When Sn2GeSiO8 (space group Pm, #6) (+1.5% biaxial strain parallel to (001)) is calculated with SevenNet-l3i5 (machine-learned potential), the mean atomic volume is 10.8 Å³ per atom.